At the r2SCAN level, Be4Si3GeP2Sb2As4 (P1) shows a Be2Ge2PSbAs2–Be2Si2PSbAs2 mixing energy (P1 endmembers as reference) of -1.664 meV atom⁻¹.